crystal, space group, method, interband ε2 (0.5 eV), interband ε2 (0.75 eV), interband ε2 (1 eV), interband ε2 (1.25 eV), interband ε2 (1.5 eV), interband ε2 (2 eV)
intermetallic Ca4Ni2Ga3, "C2/m, No. 12", r²SCAN, 68, 43, 35, 23, 17, 12